Computed values

C substituting for Si near the interface of nitrided SiO₂ with 4H-SiC(112̄0) (0.9 Å deep in the 4H-SiC, measured from interface 1) was studied in HISS (remark: one site in one model; shallow levels aren't counted), where its thermodynamically stable charge state with EF at the 4H-SiC valence band maximum equals 1 e and its stable charge state at the CBM of 4H-SiC equals -1 e.